First-principles data

BEEF-vdW on rev-vdW-DF2 geometries predicts that an ordered monolayer of the thiol C4H10S (R-SH → RS* + H*, R = butyl, H* on a surface anion) on bare rutile TiO2(110) (2.61 molecules per square nanometre, with 1 in the computational cell) (remark: this kind of calculation missed its lab check; sensitive to the slab's thickness; such changes were mostly too negative) has a work function shift relative to the uncoated surface, from the vacuum potential step in the absence of band bending of -0.64 eV.

harmonic transition-state theory on rev-vdW-DF2 predicts that the F-transfer step from adsorbed BHF₂ to the Ru(0001) surface, BHF₂* → BHF* + F* (remark: this method missed its lab check on barriers; a reactant or product has no intact minimum) has a lg(k_fwd/s⁻¹) at 200 °C of 5.5, a lg(k_fwd/s⁻¹) at 300 °C of 6.7, a lg(k_fwd/s⁻¹) at 400 °C of 7.6 and a common logarithm of the reaction probability per molecule striking the surface from the gas at 300 °C of -0.7.

a collision-limit estimate on CCSD(T)//PBE0-D3(BJ) with Lindemann falloff predicts that the gas-phase reaction RuOF4 → RuF4 + O (remark: not checked against measurements; the products need a change of spin) has an upper bound on the rate constant as log10(k/s⁻¹), 300 °C, 100 Pa N₂ of -12.7.

r²SCAN+rVV10 predicts that monoclinic (P21/c) ZrO2 with Al on 6.25% of the cation sites and compensating vacancies on 1.56% of the O sites (clamped to the polar phase's (001) plane at +2% biaxial strain, in its own lowest orientation, one quasi-random Zr30Al2O63 cell) has a Bader charge of Al (average) of 2.59 e, a Bader charge of Zr (average) of 2.68 e and a Bader charge of O (average) of -1.36 e.

r2SCAN predicts that an In atom (neighbours O at 2.05, 2.13, 2.14, 2.15 and 2.27 Å; nearest metal Ga at 2.99 Å; 3.97 Å from the defect) at an O vacancy holding one H (charge 0; as H on metal; the missing O was bonded to 2 In and 1 Zn; nearest metals In at 1.8 Å, In at 2.0 Å, In at 2.6 Å, Ga at 3.2 Å and Ga at 3.3 Å) in InGaZnO₄ quenched into the amorphous state at 270 K ps⁻¹ (remark: not checked against measurements; a learned potential made the glass; this method's Ga and In couplings were 30 to 70% too small in two measured radicals; the isotropic part lacks core polarization; this form is never the stable one in HSE06) has an isotropic part of the ¹¹⁵In hyperfine tensor of 497 MHz, a principal value of A(¹¹⁵In) with the smallest magnitude of 463 MHz, a middle eigenvalue of the In-115 hyperfine matrix (ordered by magnitude) of 465 MHz and a ¹¹⁵In hyperfine coupling tensor principal component (largest in magnitude) of 564 MHz.

r²SCAN (VASP) gives Mo substituting for Al at the (111) antiphase boundary in Al₃Sc (space group Pm3̄m) (R = 1/2[11̄0]) a relaxation volume far from the fault of 1.9 Å^3.

optB88-vdW//rev-vdW-DF2 predicts that Hf(CH₃NCH₂)* → Hf* + CH₃NCH₂* on the Hf/N-terminated HfN(100) surface (remark: the same calculation in rev-vdW-DF2 missed its lab check; the program warned about an electronic state) has a transition-state energy relative to the adsorbed reactant of 1.56 eV.

ωB97M-V//ωB97X-D3(BJ) gives the gas-phase dissociation GeMe2Br2 → GeMe2Br + Br (remark: not checked against measurements) an energy required to break the bond at T = 0 K of 3.56 eV.

HSE06 on r²SCAN geometries (VASP) gives Ag interstitial at the (111) intrinsic stacking fault in Ge (space group Fd3̄m) (net charge +1 e) (remark: not checked against measurements) a segregation energy for the most stable site in the planar fault, with negative values meaning binding of -0.249 eV.

rev-vdW-DF2//r²SCAN+rVV10 predicts that the etch step (*O)2SnF2 + HF(g) + H2O(g) → (*O)SnF3···*OH + H2O(g) (HF adding across the Sn-O back bond, with H2O as the proton's relay; once the site has reacted with 1 HF; Sn in place of the reacting Si atom; the site also has a dative bond to *OH) on α-cristobalite SiO2(101) with 4.9 single silanols per nm² (1.63 nm² cell) (remark: not checked against measurements; a lower adsorbed state, with the proton already passed, may exist) has a total binding energy of the two coadsorbed reactants relative to the free molecules and surface (negative if bound) of -1.34 eV.

HISS gives O vacancy with 2 added F atoms near the amorphous HfO₂/amorphous In₃GaZn₂O₈ interface (in the amorphous HfO₂, 0.1 Å away from interface 1) (remark: one site in one model; a lower structure may be missing; not checked against measurements) a binding energy of 2 F relative to free atoms (positive = bound), with the Fermi level at the valence band maximum of amorphous In₃GaZn₂O₈ of 4.25 eV, a −ΔE for the capture of 2 free F atoms, E_F at midgap of a-In₃GaZn₂O₈ of 6.58 eV and a passivation energy gain relative to 2 free F atoms (positive = bound), for the Fermi level at E_C in a-In₃GaZn₂O₈ of 9.77 eV.

HSE06 gives a substitutional C impurity at the O site neighboring the H interstitial (C_O–Hᵢ) in monoclinic HfO₂ (charge 0, spin 1/2, on the O site with 3 Hf at a mean 2.08 Å, about C1 symmetry, nucleus: Hf with 6 O at 2.08 to 2.21 Å, 1 C at 2.18 Å and 1 H at 2.24 Å, 2.18 Å from the atom with the most spin) (remark: this charge is never the stable one; the isotropic part lacks core polarization) a ¹⁷⁷Hf principal hyperfine coupling constant (smallest in magnitude) of 20.5 MHz, a principal component of A(¹⁷⁷Hf) with the second-largest magnitude of 21.6 MHz and a principal component of A(¹⁷⁷Hf) with the largest absolute value of 31.7 MHz.

rev-vdW-DF2 on r²SCAN+rVV10 geometries gives the reaction Si-CH3 + H2 → Si-H + CH4 of one molecule with one Si-CH3 bond in organosilicate glass (SiCOH) with one methyl group to each Si (modelled as Si22C22O33H66) (at one 1.84 Å bond picked as typical, with the attacked Si bonded to 3 O and 1 C, and the leaving C to 3 H and 1 Si at angles of 110°, 111° and 113° to the bond) (remark: not checked against measurements; the glass is a bond-switching model) an energy of the unreacted molecule adjacent to the bond vs. the isolated molecule and guest-free glass of 0.01 eV.

r²SCAN+rVV10 predicts that the reaction GeH3Cl(g) → GeH3* + Cl* (dissociative adsorption; the two halves go to facing atoms of two dimer rows) at whichever two nearby dimer atoms give the lowest path (bare Si and bare Si) on clean Si(001)-(2×1) surface (lateral cell area of 2.36 nm²) (remark: a state with two lone dangling bonds may have a lower, spin-polarized form) has a d(Ge-Si) of the new bond, product of 2.39 Å and a d(Cl-Si) of the new bond, product of 2.08 Å.

r²SCAN-D4//ωB97X-D3(BJ) predicts that the entrance-channel complex of the gas-phase RhCl(CO)₂ + SiH₃N(CH₃)₂ → Rh(N(CH₃)₂)(CO)₂ + SiH₃Cl exchange reaction (S = 0) (remark: not checked against measurements) has an enthalpy minus the summed enthalpies of the isolated reactants, all at 298 K of -134.3 kJ/mol.

r²SCAN with HSE06 band edges + a hydrogenic model with r²SCAN's band mass gives the P interstitial (Pᵢ) in InN (remark: an unsure finite-size correction; a lower state may be missing; this method missed its lab check) a (4+/3+) level relative to the valence band maximum of 0.59 eV, a (4+/3+) level's depth below the conduction band minimum of 0.09 eV, a (3+/2+) level relative to the valence band maximum of 0.63 eV, a (3+/2+) level's depth below the conduction band minimum of 0.05 eV, a (2+/1+) level relative to the valence band maximum of 0.66 eV and a (2+/1+) level's depth below the conduction band minimum of 0.02 eV.

rev-vdW-DF2 predicts that HF adsorbed on the Mo (321) facet has a ΔZPVE on adsorption of 0.01 eV, a sum of net atomic Bader charges over the adsorbate of -0.16 e, a work-function difference between the surface with and without the adsorbate, one adsorbate per 1.11 nm² of 0.09 eV and an ω_max of the adsorbate (harmonic) of 2805 cm⁻¹.

r²SCAN+rVV10 gives Pca2₁ Hf₀.₅Zr₀.₅O₂ ((111) film, ε_xx = ε_yy = +1%, single SQS cell (Hf₁₆Zr₁₆O₆₄)) an effective CN of Hf of 6.8, a mean interatomic distance from Hf to its bonded neighbors of 2.139 Å, an effective CN of Zr of 6.7, a mean interatomic distance from Zr to its bonded neighbors of 2.151 Å, an effective CN of O of 3.4 and a mean interatomic distance from O to its bonded neighbors of 2.144 Å.

transition-state theory on optB88-vdW//r²SCAN+rVV10 predicts that (dimethylamino)trimethylsilane adsorbed on hydroxylated monoclinic ZrO2(-111), with 4.5 bridging OH per nm² (1.33 nm² cell, gas at 10 Pa) (remark: not checked against measurements; includes a rearrangement of the surface) has a log10 of the equilibrium fractional coverage by the intact molecule at 250 °C, ignoring reactions of -4.8.

B2GP-PLYP-D3(BJ)//ωB97X-D3(BJ) predicts that fragmentation of a free InBr molecule into the In⁻ anion and atomic bromine upon electron capture (remark: not checked against measurements; an atom's spin-orbit lowering may be too small) has an E_th (thermochemical, 0 K) of 3.68 eV.

PBEsol + Boltzmann transport with a constant mean free path gives CsCl-type CaPd (r2SCAN-relaxed structure) (remark: the same calculation in r2SCAN missed its lab check) a weak-field ordinary Hall coefficient at 295 K of -1.15 ×10⁻¹⁰ m³/C.

PBEsol at r²SCAN's lattice gives the C interstitial (Cᵢ) in AlN (charge +4, C3v symmetry, local vibrational mode: the highest of 2, 2-fold degenerate) a vibrational frequency in the harmonic approximation of 1236 cm⁻¹.

ωB97X-D3(BJ) predicts that a ligand-exchange intermediate for ScBr₃(g) + Al(CH₃)₃(g) → Sc(CH₃)Br₂(g) + Al(CH₃)₂Br(g) (singlet, both breaking and forming bonds present) has a r(Al–Br) for the bond made in the reaction of 2.51 Å and an Al-Br Mayer bond order (bond formed by the reaction) of 0.47.

transition-state theory on rev-vdW-DF2//r²SCAN+rVV10 predicts that the reaction Ru(tmm)(CO)3 → Ru(tmm)(CO)2* + CO (Ru(tmm)(CO)3 = tricarbonyl(trimethylenemethane)ruthenium) at a full inhibitor layer of (dimethylamino)trimethylsilane (bound by SiMe3(NMe2) + H* → SiC3H9* + C2H7N; 2.0 per nm²), less one molecule per cell, on β-Si3N4(0001) with 6.0 OH and 6.0 NH per nm² (1.50 nm² cell, gas at 10 Pa) (remark: not checked against measurements; the slab has a lower form; with estimated vibrations) has a −k_B d ln k_des/d(1/T) of the gaseous product at 250 °C of 0.09 eV and a log10 of the desorption rate constant of the gaseous product in s⁻¹ at 250 °C of 12.7.

r²SCAN+rVV10 on rescaled rev-vdW-DF2 geometries gives one Ta dopant at a first-layer Ti lattice site of the Ti(0001) slab (remark: the same calculation in rev-vdW-DF2 missed its lab check on pure metals; magnetic, but relaxed without spin; reference state: magnetic, but relaxed without spin) an E_seg (vs. equivalent site 4.5 Å deep, negative when this site is preferred) of 0.09 eV.

r2SCAN predicts that an O atom (bonded to 3 Ga; 2.76 Å from the defect) at an O vacancy holding one H (charge +1; as H on metal; the missing O was bonded to 2 Ga and 1 Zn; nearest metals Zn at 1.9 Å, Ga at 2.1 Å, Ga at 2.2 Å, Ga at 3.2 Å and Zn at 3.2 Å) in amorphous oxide of Ga and Zn in the atomic ratio 1:1 (remark: such values missed their lab check; a learned potential made the glass) has a ¹⁷O NMR quadrupolar coupling parameter C_Q of 6.29 MHz and a quadrupolar asymmetry of 0.23.

ωB97M-V//ωB97X-D3(BJ) gives the gas-phase dissociation AgBr⁻ → Ag + Br⁻ (remark: not checked against measurements) an energy change on dissociation at 0 K of 1.07 eV.

r²SCAN+rVV10 gives an inhibitor layer of trimethoxy(propyl)silane (bound by Si(nPr)(OMe)3 → SiC5H13O2* + CH3O*) on clean TiN(100) (slab cell with a surface area of 1.78 nm²) (remark: this method missed its lab check on layers' densities and losses; its electronic state is in doubt) a reaction energy per added molecule from 0 to 0.6 per nm² of -1.93 eV, a reaction energy per added molecule from 0.6 to 1.1 per nm² of -2.08 eV, a reaction energy per added molecule from 1.1 to 1.7 per nm² of -1.75 eV and a reaction energy per added molecule from 1.7 to 2.2 per nm² of -0.07 eV.

rev-vdW-DF2 predicts that SiH₂Cl₂ adsorbed on the clean Ta(110) surface (coverage 0.81 per nm², reacted: split into SiH (on Ta), H (on Ta) and 2 × Cl (on Ta), 1 Si-H and 2 Si-Cl bonds opened) has a shortest interfacial Si-Ta bond, adsorbate Si to substrate Ta of 2.52 Å.

HSE06 gives an In vacancy neighboring an O vacancy (V_In–V_O) in bixbyite In₂O₃ (charge 0, spin 1/2, on the In site with 6 O at a mean 2.19 Å, about C1 symmetry, nucleus: In with 6 O at 2.13 to 2.25 Å, 2.25 Å from the atom with the most spin) (remark: this charge is never the stable one) a spin-up minus spin-down electron count in the atom's Voronoi cell of -0.006 electrons, an integrated s spin density inside the atomic PAW sphere of -0.003 electrons, a l = 1 component of the spin population in the atom's PAW sphere of -0.005 electrons and an atomic d spin population ρ_d (PAW sphere) of -0.001 electrons.

r2SCAN gives B migration by the interstitial mechanism in zinc-blende GaAs (space group F-43m) (path: the lowest for long-range travel, charge +1) (remark: a rival form or path lies close; this method missed its lab check) a ΔP_min, lowest principal value of the transition-state elastic dipole tensor less the orientational average of the ground-state one (P > 0 for expansion) of -6.0 eV, a ΔP_2 (ΔP_1 ≤ ΔP_2 ≤ ΔP_3), principal values of the saddle-point elastic dipole minus the orientation-averaged ground-state dipole, positive = expansive of -0.1 eV and a largest principal value of the saddle-point elastic dipole tensor relative to the orientationally averaged ground-state dipole tensor (positive for lattice expansion) of 8.5 eV.

HSE06 on r²SCAN geometries gives InP (F-43m) at a substitutional Cd doping level of 7.3×10²⁰ cm⁻³ (In-site dopant fraction x = 3.7%) (periodically arranged neutral impurities, cell dimensions from r2SCAN+rVV10 for the undoped crystal, no spin-orbit interaction) (remark: this method missed its lab check) an increase in the optical gap ΔE_g,opt of 0.327 eV, a hole effective mass from the plasma frequency of 0.502 m0 and a bare free-carrier plasmon energy of 1.41 eV.